r2SCAN and r2SCAN+rVV10 predicts that AuPS2 [No. 6] has a highest polar longitudinal frequency of 613 cm-1.
r2SCAN meta-GGA predicts that MgO3Zn2 [No. 9] has a highest polar longitudinal frequency of 637 cm-1.